{"formula": "Al3Ni", "sg": "Pnma", "case": "substitutional Ga impurity at the Al site (GaAl) (9-fold site), Ga doping level: 8.33%", "xc": "GGA-PBE", "unit-cell edge length a [angstrom]": 6.593, "b lattice parameter [angstrom]": 7.417, "cell parameter along the c axis [angstrom]": 4.832, "⟨d⟩ from the doped site to its 9 NNs [angstrom]": 2.742, "per-atom volume change ΔV/V_0 [%]": 0.302}
{"formula": "W2MoVS8", "sg": "Pmm2", "case": "Re substituting for W (site 1 of 2), 1 in 4", "xc": "MACE-MPA-0 (machine-learned potential)", "remark": "doubtful: it includes the strain energy of another functional's geometry", "energy of substitution [eV]": 1.49}